Relaxed structures from a DFT study of a free-standing 0.57 nm diameter [100] nanowire of OsSi (Pm-3m); 6 atoms per repeat

They can include metastable forms, forms that only their symmetry keeps from distorting, and reference structures, such as a clean host or a free molecule. Many lattices were held, and may come from another functional.

A wire (3 Os and 3 Si atoms), relaxed in PBEsol:
6
Lattice="2.9396 0 0 0 15.6 0 0 -7.8 13.51" pbc="T F F"
Si 1.47 4.601 4.72
Os 0 3.112 5.967
Os 0 5.9 6.078
Si 1.47 1.865 7.456
Si 1.47 4.699 7.553
Os 0 3.223 8.755

A wire (3 Os and 3 Si atoms, net moment 0.3 μB), relaxed in r2SCAN:
6
Lattice="2.9396 0 0 0 15.6 0 0 -7.8 13.51" pbc="T F F"
Si 1.47 4.613 4.737
Os 0 3.109 5.964
Os 0 5.912 6.078
Si 1.47 1.882 7.468
Si 1.47 4.662 7.517
Os 0 3.223 8.767
